Computed values

Task: estimate the r²SCAN+rVV10 result for the reaction Si-O + CH3OH → Si-OCH3 + H-O of one molecule with one Si-O bond in amorphous SiOCN containing 11 atomic percent hydrogen (modeled as Si40O40N18C10H14) (transition state for one representative 1.6 Å bond, attacked Si coordinated to 3 O and 1 C, leaving O coordinated to 2 Si at 120° to that bond) (remark: the glass is a bond-switching model; the attacked bond doesn't fully break; a higher saddle may lie on the way).
Answer: distance from the attacked Si to the leaving O 1.78 Å, distance from the attacked Si to the molecule's O 1.85 Å, distance from the molecule's O to the transferred H 1.55 Å and distance from the leaving O to the transferred H 1.02 Å

Task: estimate the DFT-r2SCAN result for Pca2₁ Hf0.5Zr0.5O2 with 12.5% Ti on the cation sites (uniform switching with polar-spacer interchange, (111) film, ε_biax = +2%, one quasirandom Hf14Zr14Ti4O64 cell) (remark: not checked against measurements).
Answer: switching barrier 12.8 meV per formula unit, energy of the reversed state relative to the start, with the dopants left in place -2.8 meV per formula unit and spontaneous polarization (half the charge switched along c) 31.7 μC/cm²

Q: What does HSE06 ΔSCF on r²SCAN+rVV10 geometries give for an O atom (in O2Ru; bonded to Ru) of reacted RuO4 (split into O2Ru (on Si) and 2 × O (on Si)) on F-terminated Si(100)-(2×1) (one F per dimer atom) (θ = 0.85 nm⁻²) (remark: not checked against measurements; other products may be lower; less sure, as electrons probably drifted into a level that the hole pulls down)?
A: The core-level O 1s binding-energy shift (relative to O bonded to Ru in gaseous RuO4) is -2.74 eV.

Q: What does DFT-HSE06 give for vacant O site near the boundary between non-crystalline La2O3 and non-crystalline HfO2 (d = 3.2 Å from interface 1 into a-HfO2, local coordination 4 × Hf) (remark: one site in one model; a metastable level; this method missed its lab check)?
A: The transition level above valence band of amorphous La2O3 (+1/0) is 3.35 eV, the transition level below conduction band of amorphous La2O3 (+1/0) is 1.37 eV, the transition level above valence band of amorphous HfO2 (+1/0) is 4.03 eV and the transition level below conduction band of amorphous HfO2 (+1/0) is 1.53 eV.